## GeSe (amorphous), reaction Ge-Ge + CH3OH → Ge-OCH3 + H-Ge of one molecule with one Ge-Ge bond, at one 2.52 Å bond picked for a low transition state and for a low product, with the attacked Ge bonded to 3 Se and 1 Ge, and the leaving Ge to 2 Se and 2 Ge at angles of 96°, 102° and 140° to the bond, before the molecule comes
r²SCAN+rVV10 results
remark: a learned potential made the glass
Bader charge of the attacked Ge: 0.78 e
Bader charge of the leaving Ge: 0.51 e

## GeSe2 (amorphous), reaction Ge-Se + H2S → Ge-SH + H-Se of one molecule with one Ge-Se bond, at a single Ge–Se bond (length 2.38 Å) picked for a low-lying product, the Ge attacked having 4 Se bonded and the Se leaving having 2 Ge, angled 81° to the bond, molecule beside it, pre-reaction
r²SCAN+rVV10 results
remark: a learned potential made the glass
Bader charge of the attacked Ge: 0.99 e
Bader charge of the leaving Se: -0.47 e
Bader charge of the molecule's S: 0.04 e
Bader charge of the transferred H: -0.02 e